Formula; Case; Method; Remark; Result
zincblende gallium phosphide; Sb_Ga, charge state +2, free-carrier scattering neglected, defect concentration 1 × 10²⁰ cm⁻³; r2SCAN + T-matrix and Boltzmann transport; "this method missed its lab check on dopants that give free carriers; the defect's scattering is probably a little low"; "mean phonon-defect scattering rate from the force-constant change alone (0.5 THz) 0.0017 ns⁻¹; mean phonon-defect scattering rate from the force-constant change alone (1 THz) 0.033 ns⁻¹; mean phonon-defect scattering rate from the force-constant change alone (1.5 THz) 0.19 ns⁻¹; mean phonon-defect scattering rate from the force-constant change alone (2 THz) 0.88 ns⁻¹; mean phonon-defect scattering rate from the force-constant change alone (3 THz) 26 ns⁻¹"
amorphous InGaZnO4; "Ga atom (bonded to 4 O; 2.97 Å from the defect) at interstitial H (charge -1; as H on metal; nearest metals Zn at 1.7 Å, Zn at 1.8 Å, Ga at 3.0 Å, Ga at 3.0 Å and Zn at 3.2 Å)"; HSE06 on r2SCAN geometries; "such values missed their lab check; a learned potential made the glass; usually not the lowest form at this charge"; quadrupole coupling C_Q of ⁷¹Ga 14.4 MHz